## InNpCl5 (space group C2/c)
r2SCAN+rVV10 results
effective mass of electrons at an angle of 10° to the crystallographic c axis: 15 m₀

## Ca₂NiSi₃ (space group Fmmm, #69)
r2SCAN results
mean Bader charge on calcium atoms: 1.41 e
mean Bader charge on nickel atoms: -0.85 e
mean Bader charge on silicon atoms: -0.65 e

## Ca₂In₈Zn (space group P4/mmm, #123)
r2SCAN results
Re εr at 633 nm wavelength: -24
ε2 at 633 nm: 17

## La8RuIr2Pt (space group P2/m), 99Ru Mössbauer spectrum
r2SCAN results
δ(Ru) relative to metallic Ru: 0.41 mm/s
Ru quadrupole coupling constant: -0.49 mm/s
principal EFG component Vzz at the Ru site: -6.39 ×10²¹ V/m²
EFG asymmetry parameter η at the Ru site: 0.39

## CrFe₂Ni (space group I4̄m2, #119)
r2SCAN results
rigidity modulus: 75.6 GPa
Young's modulus: 195 GPa
Poisson's ratio ν: 0.29
density: 7.89 g/cm3
bulk modulus −V(∂P/∂V): 155 GPa
universal elastic anisotropy (AU): 1.7

## CsSe₄TiY (space group P2₁/m, #11)
HSE06 results
calculated band gap: 2.5 eV

## Au₂Sc₂Sn (space group P4/mbm, #127)
r2SCAN results
principal EFG component Vzz at the Sc site: 3.21 ×10²¹ V/m²
EFG asymmetry parameter η at the Sc site: 0.93
magnitude of the Sc quadrupole coupling constant: 17.1 MHz
highest-frequency Sc NQR line: 3.32 MHz
principal EFG component Vzz at the Sn site: 4.30 ×10²¹ V/m²
EFG asymmetry parameter η at the Sn site: 0.00

## Cu₂FO₂ (space group C2/c, #15)
r2SCAN results
worst-axis ρ0λ: 383 ×10⁻¹⁶ Ω m²